Q: What does r²SCAN give for Cu2BSe3 (Cmc2_1, orthorhombic)?
A: The mean Cu Bader volume is 14.1 Å^3, the mean B Bader volume is 7.2 Å^3 and the mean Se Bader volume is 24.3 Å^3.

Task: estimate the r2SCAN+rVV10 result for Cs2Li2HfSe4 (C222, orthorhombic).
Answer: energy spacing of the two uppermost valence bands 0.60 eV

Q: What does r2SCAN+U give for CoFe2F8 (I-42m, tetragonal)?
A: The total magnetic moment per atom is 0.00 μB per atom.

Q: What does HSE06 give for NiBrF2 (R-3m, rhombohedral)?
A: The calculated bandgap is 0.00 eV.